Simulation summary

URb2O4 in Cmmm, orthorhombic was studied in SevenNet-l3i5 (machine-learned potential) (remark: without LO-TO splitting), where its highest phonon wavenumber at q = 0 (without LO–TO splitting) equals 669 1/cm.
Pd3Ni3GeSi5 in P4mm was studied in SevenNet-l3i5 (machine-learned potential) (remark: doubtful: it relaxed to a cell whose proportions differ from the given one's by over 8%; without LO-TO splitting), where its highest phonon wavenumber at q = 0 (without LO–TO splitting) equals 440 1/cm.
C5H5I3GaN in P21/c was studied in r²SCAN+D3(BJ) (remark: without LO-TO splitting), where its highest phonon wavenumber at q = 0 (without LO–TO splitting) equals 3204 1/cm.
Within r²SCAN, Y3FeIn in Pm-3m (remark: without LO-TO splitting) is found to have a highest phonon wavenumber at q = 0 (without LO–TO splitting) of 168 1/cm.
CoMnGe in P-62m, hexagonal was studied in r²SCAN (remark: doubtful: it relaxed to a cell whose proportions differ from the given one's by over 8%; without LO-TO splitting), where its highest phonon wavenumber at q = 0 (without LO–TO splitting) equals 297 1/cm.
Within PBEsol, Ta3ZrW2C3 in P3m1 (remark: without LO-TO splitting) is found to have a highest phonon wavenumber at q = 0 (without LO–TO splitting) of 674 1/cm.
MnGe4S5 in I4, tetragonal was studied in PET-OMat-S (machine-learned potential) (remark: not the ground state; without LO-TO splitting), where its highest phonon wavenumber at q = 0 (without LO–TO splitting) equals 237 1/cm.
Within EAM (force field), FePtPd3Ni3 in Pmm2 (remark: without LO-TO splitting) is found to have a highest phonon wavenumber at q = 0 (without LO–TO splitting) of 252 1/cm.